Computed values

optB88-vdW run on Rb2InBiI6 (R3), at 4 GPa finished: min. optical phonon freq. at Γ (imag. as negative) = 19.21 cm⁻¹
r2SCAN run on intermetallic WGaAl2 (I4/mmm, no. 139) finished: ΔHf = -0.05 eV per atom
PBEsol run on Mg4SnSe2Te3 (R3m, no. 160), -1% biaxial strain parallel to (0001) finished: strain energy = 1.483 meV atom⁻¹, mean in-plane normal stress in the tension-positive convention = -0.975 GPa
PBEsol+SOC run on LaFeCo2 (R-3m) finished: near-Fermi-level density of states (DOS, window half-width ≈ 0.2 eV) = 1.193 states/eV per atom, highest spin moment of any atom = 2.137 Bohr magnetons, largest orbital moment magnitude on any atom = 0.054 Bohr magnetons
r2SCAN+SOC run on intermetallic Y6ZnAg (I4/mmm, no. 139) finished: volume = 28.5 Å³/atom
LDA run on Ca2PbBr6 (C2/m) finished: ΔHf = -1.96 eV per atom
LDA run on lanthanum aluminum silicide LaAlSi (I41md, no. 109) (remark: doubtful: it includes the strain energy of another functional's geometry) finished: ΔHf = -0.69 eV per atom
PET-OMat-S (machine-learned potential) run on CdAl4As4S (R3m) finished: compression modulus = 63 GPa
HISS+SOC run on Heusler ZrNi2Ga finished: near-Fermi-level density of states (DOS, window half-width ≈ 0.2 eV) = 0.531 states/eV per atom, ⟨vF⟩ = 4.120 10⁵ m/s
PBEsol run on intermetallic PtCd5 (P-6m2, no. 187) finished: volume = 19.2 Å³/atom
SOGGA run on magnesium manganese phosphide MgMnP (P4/nmm, no. 129) finished: net magnetic moment μ = 0.54 Bohr magnetons per atom
r2SCAN+rVV10 run on cobalt iodide CoI3 (R-3, no. 148), at 1.5 GPa finished: a-axis length = 6.561 Å, c-axis lattice parameter = 18.74 Å, D_calc = 6.269 g/cc, mean nearest-neighbor separation = 2.575 Å, minimum distance from I to its nearest neighbors = 2.575 Å, longest I–X distance (X = first-shell neighbor) = 2.581 Å
PBEsol run on BiGaO2S (P4mm, no. 99) finished: min. optical phonon freq. at Γ (imag. as negative) = 111.5 cm⁻¹, mean electronic dielectric constant ε∞ = 7.219, isotropically averaged refractive index n(λ → ∞) = 2.687, optical birefringence (extraordinary minus ordinary) = -0.316
r2SCAN run on ScInN2 (P-3m1) finished: hole effective mass (harmonic mean over directions) = 0.426 mₑ, Hill-averaged shear modulus GH = 128.3 GPa, Young's modulus (Voigt–Reuss–Hill average) = 316.9 GPa, elastic stiffness constant C11 = 392.2 GPa, elastic stiffness constant C12 = 111.4 GPa
HSE06 run on SnPbSi2O8 (Cmm2) (remark: without LO-TO splitting) finished: highest-frequency Γ mode without LO–TO splitting = 858 cm⁻¹
PET-OMat-S (machine-learned potential) run on Ag2CdGeS4 (I-42m, no. 121) finished: min. optical phonon freq. at Γ (imag. as negative) = 39.65 cm⁻¹
LDA run on intermetallic HfTaNb (I4mm, no. 107) finished: resistivity–mean free path product in the basal plane = 5.372 10⁻¹⁶ Ω m², c-axis resistivity–mean free path product = 8.314 10⁻¹⁶ Ω m²
LDA run on intermetallic Mg4RhAg (P4/mmm, no. 123) finished: near-Fermi-level density of states (DOS, window half-width ≈ 0.2 eV) = 0.284 states/eV per atom
PET-MAD-S 1.6 (machine-learned potential) run on Ba2Zn4Bi3P (C222), +3% biaxial strain in the (001) plane, other dimensions held (remark: doubtful: it relaxed to a cell whose proportions differ from the given one's by over 8%) finished: min. optical phonon freq. at Γ (imag. as negative) = 26.19 cm⁻¹
PBEsol run on Ti4InSiN2 (P-6m2, no. 187) finished: elastic stiffness constant C33 = 288.6 GPa, elastic stiffness constant C44 = 124.4 GPa, Poisson's ratio (Voigt–Reuss–Hill average) = 0.259, longitudinal sound velocity vl (polycrystalline) = 7.217 km/s, speed of sound (shear waves, polycrystal) = 4.113 km/s, Debye temperature derived from elastic moduli = 578.3 K
r2SCAN run on intermetallic Y2NiZn (P4/mmm, no. 123) finished: ΔHf = -0.37 eV per atom
WC run on half-Heusler VFeSb, under uniaxial strain of +1.5% in the [001] direction, other dimensions fixed finished: strain energy = 2.984 meV atom⁻¹, uniaxial stress σ (positive in tension) = 4.332 GPa
HSE06 run on Sr3AsSb (Pmmn, no. 59), constrained to the Sr3AsBi lattice finished: mean nearest-neighbor separation = 3.197 Å, mean distance d_avg of the 8 nearest atoms from the Sb site = 3.563 Å
BLYP+U run on HfTiN2O (I4mm, no. 107), +0.8% biaxial strain parallel to (110) (remark: without LO-TO splitting) finished: highest-frequency Γ mode without LO–TO splitting = 740 cm⁻¹
MACE-MPA-0 (machine-learned potential) run on intermetallic YSc2Al6 (P6/mmm, no. 191) finished: ΔHf = -0.46 eV per atom
PBEsol run on Cu2GeSTe2 (Cm, no. 8) finished: volume = 23.2 Å³/atom
HSE12s run on intermetallic CaZrCo2 (P4/mmm, no. 123) finished: near-Fermi-level density of states (DOS, window half-width ≈ 0.2 eV) = 0.583 states/eV per atom, spin polarisation in the vicinity of the Fermi level = -1.15 %, highest spin moment of any atom = 1.873 Bohr magnetons
PET-OMAD-S+D3(BJ) (machine-learned potential) run on Cu2InAlTe4 (I-42m) finished: ΔHf = -0.15 eV per atom
HSE06 run on TaSiAs (P4/nmm) finished: computed band gap Eg = 0.00 eV
r2SCAN run on Cu2TaNbO6 (C2/m) finished: maximum zone-centre vibrational frequency of the computational cell = 907.0 cm⁻¹, mixing energy relative to CuNbO3 and CuTaO3 in the C2/m structure = 3.079 meV atom⁻¹
Stillinger-Weber (force field) run on mercury zinc cadmium telluride HgZnCd2Te4 (Pmm2, no. 25) finished: Hill-averaged shear modulus GH = 18.53 GPa, Young's modulus (Voigt–Reuss–Hill average) = 48.88 GPa, maximum zone-centre vibrational frequency of the computational cell = 258.3 cm⁻¹, mixing energy relative to HgZn3Te4 and HgCd3Te4 in the Pmm2 structure = 4.710 meV atom⁻¹, Poisson's ratio (Voigt–Reuss–Hill average) = 0.319, longitudinal sound velocity vl (polycrystalline) = 3.296 km/s
SOGGA run on potassium lutetium iron selenide KLu2FeSe6 (R-3, no. 148) finished: net magnetic moment μ = 0.26 Bohr magnetons per atom